Compound & Case & Functional & Remark & Result \\
\hline
gaseous SiF3(NHtBu)⁻ & doublet, anion of: (tert-butylamino)trifluorosilane & ωB97X-D3(BJ) & the ion is at best metastable & min. Si-F distance (centre to ligand) 1.655 angstrom; longest center-to-ligand Si–F distance 1.708 angstrom; R_Si–N 1.752 angstrom; min ∠F-Si-F 93 deg; largest ∠F–Si–F 168 deg; smallest F–Si–N bond angle 92 deg \\
gaseous SiF3(SMe)⁻ & doublet, in loosely held pieces, anion of: trifluoro(methanethiolato)silane & ωB97X-D3(BJ) & - & minimum internuclear distance r$_{min}$(Si–F) 1.621 angstrom; R_Si–S 1.986 angstrom \\
gaseous SiF3(dmae)⁺ & doublet, rearranged, cation of: (2-dimethylaminoethoxy)trifluorosilane & ωB97X-D3(BJ) & - & minimum internuclear distance r$_{min}$(Si–F) 1.564 angstrom; R_Si–O 1.621 angstrom; R_Si–N 3.697 angstrom \\
gaseous SiF3(dmp)⁺ & doublet, rearranged, cation of: (3-dimethylaminopropyl)trifluorosilane & ωB97X-D3(BJ) & - & minimum internuclear distance r$_{min}$(Si–F) 1.567 angstrom; minimum internuclear distance r$_{min}$(Si–C) 1.841 angstrom; R_Si–N 3.450 angstrom \\
gaseous SiF3(OSiMe3)⁻ & doublet, anion of: trifluoro(trimethylsiloxy)silane & ωB97X-D3(BJ) & the ion is at best metastable & min. Si-F distance (centre to ligand) 1.647 angstrom; longest center-to-ligand Si–F distance 1.717 angstrom; Si–O distance (center to ligand) 1.681 angstrom; smallest F-Si-F angle (at the central atom) 93 degrees; largest F-Si-F angle (at the central atom) 165 degrees; smallest F-Si-O angle (at the central atom) 95 degrees \\